rev-vdW-DF2 run on Hf2ZrSiO8 (space group I-4) (remark: doubtful: it includes the strain energy of another functional's geometry) finished: mixing enthalpy with respect to I41/a HfSiO4 and I41/a HfZrO4 = -0.257 meV/atom